Calculated properties

Formula & Space group & Case & measured & Method & Remark & Result \\
\hline
InPdCl$_7$(100) slab & C222 & - & - & r2SCAN+rVV10 & - & surface energy 0.20 J/m2 \\
RhAuZn2 & P4/mmm & - & - & r2SCAN & - & energy of formation -0.38 eV/atom \\
ZnPbF$_6$ & R$\bar{3}$ & - & - & r2SCAN+rVV10 & - & density 6.07 g/cm³; energy above competing phases -22 meV/atom; cohesive energy 3.58 eV/atom \\
SnPbNi$_4$ & I4/mmm & - & - & r2SCAN & the magnetic order is undecided & net moment 0.07 μB/atom \\
1.5% tensile-strained CH$_3$/Ge$_1$Si$_1$/H hole-doped to 8.5 × 10^12 cm^-2 & - & - & - & LDA (charged gate) & - & Stark shift of the gap 12 meV \\
+1% strained Si surface made up of F-Si-Si-Br dimers & - & - & - & PBE & - & strain and crowding energy 0.17 eV per dimer \\
Hg$_2$P$_3$Cl & C2/c & - & - & HSE06 & - & calculated least direct gap 2.31 eV \\
EuGeF & R$\bar{3}$m & - & - & r2SCAN & - & volume 20.2 Å³/atom \\
NV⁻ in diamond at (+1.25, +1.25, 0)% strain & - & - & - & r2SCAN hyperfine tensor & - & dipolar coupling b of ¹³C at C1 28.6 MHz \\
orthorhombic magnesium silicon nitride & - & - & band gap = 5.6 eV (X-ray emission and absorption) & DD-r2SCANH & - & calculated band gap 6.60 eV \\
ZnPbLi$_2$O$_4$(100) slab & I$\bar{4}$2m & - & - & r2SCAN+rVV10 & - & semilocal ionisation energy 7.70 eV; semilocal electron affinity 6.54 eV \\
4H-GaN (thickness 10 µm, doping 2e15 cm⁻³) & - & - & - & Band-to-band tunnelling model with HSE06 gap and PBE momentum matrix elements & - & log10 of the tunnelling current at breakdown -17.8 A/cm² \\
Mg$_3$La$_2$Li & P4$_3$32 & - & - & r2SCAN & - & net moment 0.00 μB/atom \\
Ba3Si6O12N2 & P-3 & - & - & r2SCAN & - & calculated least direct gap 5.59 eV \\
Y3S7 & Im-3m & - & - & r2SCAN & - & volume 21.0 Å³/atom \\
RhCoO$_3$ & Pna2$_1$ & - & - & r2SCAN & - & calculated band gap 0.87 eV \\
RbLuSe2 & P63mc & - & - & r2SCAN+rVV10 & - & net moment 0.00 μB/atom \\
Ca$_2$PO$_4$I & Pbcm & - & - & DD-RSH-CAM with spin-orbit coupling & - & calculated band gap 6.41 eV \\
Hg$_2$AsCl$_2$ & C2/m & - & - & r2SCAN & - & energy of formation -0.57 eV/atom \\
InNi$_6$Sb & I4/mmm & H interstitial & - & r2SCAN & - & binding energy of one added H atom 0.54 eV; volume that one added H atom takes up 1.0 Å³; change of the cell's net moment with one H atom added -1.15 μB \\
ReSc$_3$ & Fm$\bar{3}$m & - & - & PBE & - & density 6.80 g/cm³; energy above competing phases 182 meV/atom; cohesive energy 5.00 eV/atom; states at Fermi level 1.40 per eV per atom \\
scheelite-type CsTcO4 & I41/a & - & - & r2SCAN & - & volume 21.3 Å³/atom \\
Ca$_2$SrSb$_2$ & Pnma & - & - & r2SCAN & - & density 3.98 g/cm³; energy above competing phases 48 meV/atom; cohesive energy 3.42 eV/atom \\
LaZrRe4 & P-3m1 & - & - & PBE & - & density 14.37 g/cm³; energy above competing phases 115 meV/atom; cohesive energy 7.06 eV/atom; states at Fermi level 1.02 per eV per atom \\
SnAl$_2$GaZr$_2$ & Pmma & - & - & r2SCAN & - & volume 19.5 Å³/atom \\
Rb3Hg2Cl7 & I4/mmm & - & - & r2SCAN+rVV10 & - & calculated least direct gap 2.22 eV \\
GeO2, doped with 10^15 cm⁻³ Al, grown at 1050 °C with anion share 1 & - & - & - & r2SCAN & an upper limit & log10 of the compensating charge per cm³ 12 \\
cadmium selenate & Pmn2$_1$ & - & - & HSE06 & - & calculated least direct gap 4.34 eV \\
10^20.7 cm⁻³ Nb-doped WS$_2$ from growth at 1100 °C and anion share 0.95 & - & - & - & r2SCAN & - & log10 of the holes per cm³ 20.70; acceptor level 0.110 eV; log10 of the solubility per cm³ 20.78; supersaturation -0.0643 eV \\
rubidium triiodide & Pnma & - & - & HSE06 & - & calculated band gap 2.58 eV \\
GaAs: GaAs with 1 Te added and 3 As removed, in charge state −1, structure 3aa293 & - & - & - & r2SCAN & - & energy from the start -0.60 eV \\
InSnF3 & P212121 & - & - & r2SCAN, averaged at 300 K & - & mean hole mass 1.68 mₑ \\